Computed values

crystal & symmetry & method & result \\
\hline
K3EuGe2O7 & P6_3/mmc, No. 194 & r2SCAN & hole mass (in the ab plane) 15 m_e; hole mass (along c) 37 m_e \\
Fr2AgCl7 & I4/mmm, No. 139 & r²SCAN+rVV10 & hole mass (in the ab plane) 1.9 m_e; hole mass (along c) 3.2 m_e \\
BiNiSbO6 & P4_2nm, No. 102 & r²SCAN+U & hole mass (in the ab plane) 16 m_e; hole mass (along c) 4.8 m_e \\
ScHTe & P-6m2 & r2SCAN & hole mass (in the ab plane) 0.11 m_e; hole mass (along c) 0.80 m_e \\
C14H20Se4 & P2_1/c, No. 14 & r²SCAN+rVV10 & hole mass (at 8° from c) 2.9 m_e; hole mass (along b) 3.7 m_e; hole mass (at 8° from the normal to the bc plane) 12 m_e \\
C6H21BN3P & Cc, No. 9 & r²SCAN+rVV10 & hole mass (at 7° from the normal to the bc plane) 12 m_e; hole mass (along b) 25 m_e; hole mass (at 7° from c) 49 m_e \\
C8H20N2O4 & P-1, No. 2 & r²SCAN+rVV10 & hole mass (at 4° from a) 18 m_e; hole mass (at 10° from the normal to the ac plane) 42 m_e \\
stillwellite-type LaSiBO5 & P3_121, No. 152 & r2SCAN & hole mass (in the ab plane) 12 m_e; hole mass (along c) 0.54 m_e \\
MgAlVS4 & Imma, No. 74 & r2SCAN & hole mass (along a) 2.4 m_e; hole mass (along c) 6.0 m_e; hole mass (along b) 8.6 m_e \\
C4H4O3N2 & P-1, No. 2 & r²SCAN+rVV10 & hole mass (at 13° from b) 3.1 m_e; hole mass (at 27° from [10−1]) 9.2 m_e; hole mass (at 16° from [101]) 12 m_e \\
C14H14N2O5 & P-1, No. 2 & r²SCAN+rVV10 & hole mass (at 6° from a) 2.2 m_e; hole mass (at 6° from b) 14 m_e \\
Zn4BeS5 & I-4m2, No. 119 & r2SCAN & hole mass (in the ab plane) 0.66 m_e; hole mass (along c) 0.89 m_e \\
Ba2Mo3O10 & C2/m, No. 12 & r²SCAN+U & hole mass (along b) 0.85 m_e; hole mass (along a) 12 m_e \\
KSr2IO6 & P21/c & r2SCAN & hole mass (normal to the ab plane) 6.1 m_e; hole mass (along b) 6.7 m_e; hole mass (along a) 13 m_e \\
Fe2Ge3 & P-4c2, No. 116 & r2SCAN & hole mass (in the ab plane) 1.2 m_e; hole mass (along c) 2.9 m_e \\
Rb2Pb2Te2S & C2/m & r²SCAN+rVV10 & hole mass (at 15° from the normal to the bc plane) 0.30 m_e; hole mass (along b) 0.77 m_e; hole mass (at 15° from c) 2.8 m_e \\
BiAsTeSe2 & R3m, No. 160 & r²SCAN+rVV10 & hole mass (in the ab plane) 0.32 m_e; hole mass (along c) 0.33 m_e \\
Sr3Ti2VO9 & C2/m, No. 12 & r²SCAN+U & hole mass (at 18° from [10−1]) 2.0 m_e; hole mass (along b) 2.3 m_e \\
C12H17BO4S & P-1, No. 2 & r²SCAN+rVV10 & hole mass (at 18° from [1−1−1]) 14 m_e; hole mass (at 15° from [110]) 21 m_e; hole mass (at 17° from [1−11]) 33 m_e \\
Rb2N2Cl & C2/m, No. 12 & r²SCAN+rVV10 & hole mass (at 2° from a) 1.3 m_e; hole mass (along b) 2.0 m_e; hole mass (at 2° from the normal to the ab plane) 12 m_e \\
K3SiS3 & C2/m, No. 12 & r²SCAN+rVV10 & hole mass (at 15° from the normal to the ab plane) 0.87 m_e; hole mass (along b) 2.3 m_e; hole mass (at 15° from a) 14 m_e \\
Mg2SnI6 & C2/m, No. 12 & r²SCAN+rVV10 & hole mass (at 6° from the normal to the bc plane) 0.65 m_e; hole mass (along b) 1.1 m_e; hole mass (at 6° from c) 4.7 m_e \\
Ba3Te4O11 & P-1 & r2SCAN & hole mass (at 21° from the normal to the bc plane) 5.9 m_e; hole mass (at 20° from the normal to the ac plane) 13 m_e; hole mass (at 23° from [10−1]) 19 m_e \\
MgSbSe2Br & C2/m & r²SCAN+rVV10 & hole mass (along b) 1.3 m_e; hole mass (at 25° from [101]) 1.7 m_e; hole mass (at 10° from [10−1]) 2.5 m_e \\
TiRhSn & Cm, No. 8 & r2SCAN & hole mass (along b) 1.2 m_e; hole mass (at 7° from a) 1.2 m_e; hole mass (at 7° from the normal to the ab plane) 2.3 m_e \\
Co8O2(TeO6)(AsO4)2 & P21/c & r²SCAN+U & hole mass (along c) 4.7 m_e; hole mass (along b) 38 m_e \\
BaTaO2N & P4/mmm, No. 123 & r2SCAN & hole mass (in the ab plane) 1.2 m_e; hole mass (along c) 0.16 m_e \\
RbV(HPO3)2 & Cmc2_1, No. 36 & r²SCAN+U & hole mass (along b) 2.0 m_e; hole mass (along a) 2.6 m_e \\
C12H8O4 & C2/c, No. 15 & r²SCAN+rVV10 & hole mass (at 17° from a) 0.83 m_e; hole mass (at 17° from the normal to the ab plane) 1.2 m_e \\
Nb2Sb2S7 & Imm2, No. 44 & r²SCAN+rVV10 & hole mass (along a) 1.6 m_e; hole mass (along b) 5.8 m_e; hole mass (along c) 9.2 m_e \\
C7H5Cl2O2Re & P21/m & r²SCAN+rVV10 & hole mass (along c) 1.9 m_e; hole mass (along b) 17 m_e \\
NaSn3SbTe5 & R3m, No. 160 & r²SCAN+rVV10 & hole mass (in the ab plane) 0.32 m_e; hole mass (along c) 0.64 m_e \\